amorphous In-Ga-O with In:Ga = 1:2, Ga atom (neighbours O at 1.84, 1.86 and 1.88 Å; nearest metal Ga at 3.01 Å; 2.94 Å from the defect) with the most spin in its sphere at an O vacancy holding one H (charge 0; as H on metal; the missing O was bonded to 1 In and 2 Ga; nearest metals Ga at 1.8 Å, In at 2.2 Å, Ga at 2.3 Å, Ga at 3.3 Å and Ga at 3.7 Å) / HSE06 on r2SCAN geometries (remark: a learned potential made the glass; this form is never the stable one in HSE06) / spin-up minus spin-down s-electron count in the atomic PAW sphere 0.133 electrons / p-orbital spin population in the atom's PAW sphere 0.124 electrons / d contribution to the atomic spin moment inside the PAW sphere 0.004 electrons
amorphous oxide with a metal composition of In:Ga:Zn = 1:1:4, Zn atom (neighbours O at 1.91, 2.03 and 2.04 Å; H at 1.73 Å; nearest metal In at 3.13 Å; 1.58 Å from the defect) at an O vacancy holding one H (charge 0; as H on metal; the missing O was bonded to 1 In and 2 Zn; nearest metals Zn at 1.6 Å, In at 2.1 Å, In at 2.5 Å, Ga at 3.0 Å and Zn at 3.0 Å) / DFT-r2SCAN (remark: a learned potential made the glass; this form is never the stable one in HSE06) / spin-up minus spin-down s-electron count in the atomic PAW sphere -0.002 electrons / p-orbital spin population in the atom's PAW sphere 0.003 electrons / d contribution to the atomic spin moment inside the PAW sphere 0.008 electrons
amorphous oxide with a metal composition of In:Ga:Zn = 1:2:1, Ga atom (neighbours O at 1.82, 1.87 and 1.89 Å; H at 1.58 Å; nearest metal Zn at 2.86 Å; 1.58 Å from the defect) at an O vacancy with one H 2.0 Å away (charge 0; as H on metal; the missing O was bonded to 2 Ga and 1 Zn; the metals nearest to the vacant site are Ga at 1.6 Å, Zn at 2.1 Å, Ga at 2.3 Å, Ga at 3.1 Å and Zn at 3.1 Å) / HSE06 on r2SCAN geometries (remark: a learned potential made the glass; this form is never the stable one in HSE06) / spin-up minus spin-down s-electron count in the atomic PAW sphere 0.003 electrons / p-orbital spin population in the atom's PAW sphere 0.008 electrons / d contribution to the atomic spin moment inside the PAW sphere 0.001 electrons
amorphous oxide with a metal composition of In:Ga:Zn = 4:2:3, O atom (neighbours Ga at 1.93 Å (which has 4 O), In at 2.10 Å (3 O), In at 2.10 Å (5 O), Zn at 2.30 Å (5 O); 3.19 Å from the defect) at an O vacancy holding one H (charge 0; as H on metal; the missing O was bonded to 3 In and 1 Zn; nearest metals In at 1.9 Å, In at 2.4 Å, Zn at 2.5 Å, In at 2.6 Å and Zn at 3.6 Å) / LAK on r2SCAN geometries (remark: a learned potential made the glass; it may ionize in a larger cell; this form is never the stable one in HSE06) / spin-up minus spin-down s-electron count in the atomic PAW sphere 0.006 electrons / p-orbital spin population in the atom's PAW sphere 0.051 electrons
amorphous In-Ga-Zn oxide (In:Ga:Zn = 1:3:6), O atom (neighbours Ga at 1.95 Å (which has 4 O), Zn at 2.02 Å (5 O), Zn at 2.11 Å (4 O), Zn at 2.24 Å (4 O); 1.94 Å from the defect) at an O vacancy holding one H (charge 0; as H on metal; the missing O was bonded to 1 Ga and 3 Zn; nearest metals Zn at 1.5 Å, Ga at 2.0 Å, Zn at 2.5 Å, Ga at 3.1 Å and Zn at 3.1 Å) / HSE06 on r2SCAN geometries (remark: a learned potential made the glass; this form is never the stable one in HSE06) / spin-up minus spin-down s-electron count in the atomic PAW sphere 0.009 electrons / p-orbital spin population in the atom's PAW sphere 0.122 electrons
amorphous Ga-Zn-O with Ga:Zn = 1:5, Zn atom (neighbours O at 1.92, 1.94, 1.98 and 2.21 Å; nearest metal Zn at 2.82 Å; 5.4 Å from the defect) at an O vacancy holding one H (charge 0; as H on metal; the missing O was bonded to 4 Zn; nearest metals Zn at 1.9 Å, Zn at 2.0 Å, Zn at 2.1 Å, Zn at 2.4 Å and Zn at 3.6 Å) / LAK on r2SCAN geometries (remark: a learned potential made the glass; this form is never the stable one in HSE06) / spin-up minus spin-down s-electron count in the atomic PAW sphere 0.003 electrons / p-orbital spin population in the atom's PAW sphere 0.002 electrons / d contribution to the atomic spin moment inside the PAW sphere 0.001 electrons
amorphous In-Ga-O with In:Ga = 1:1, Ga atom (neighbours O at 1.84, 1.84 and 1.91 Å; H at 1.61 Å; nearest metal Ga at 3.20 Å; 1.61 Å from the defect) at an O vacancy holding one H (charge 0; as H on metal; the missing O was bonded to 1 In and 2 Ga; nearest metals Ga at 1.8 Å, In at 2.1 Å, Ga at 2.8 Å, In at 3.5 Å and Ga at 3.7 Å) / DFT-r2SCAN (remark: a learned potential made the glass; it may ionize in a larger cell; this form is never the stable one in HSE06) / spin-up minus spin-down s-electron count in the atomic PAW sphere 0.002 electrons / p-orbital spin population in the atom's PAW sphere 0.007 electrons / d contribution to the atomic spin moment inside the PAW sphere 0.000 electrons
amorphous-phase InGaZnO4, H atom (neighbours Ga at 1.70 Å (which has 5 O), In at 1.88 Å (4 O); nearest O at 2.31 and 2.37 Å) at an O vacancy with one H 2.9 Å away (charge 0; as H on metal; the missing O was bonded to 3 In and 1 Ga; the metals nearest to the vacant site are In at 1.8 Å, In at 2.2 Å, Ga at 2.2 Å, In at 3.4 Å and In at 3.6 Å) / LAK on r2SCAN geometries (remark: a learned potential made the glass; it may ionize in a larger cell; this form is never the stable one in HSE06) / spin-up minus spin-down s-electron count in the atomic PAW sphere 0.035 electrons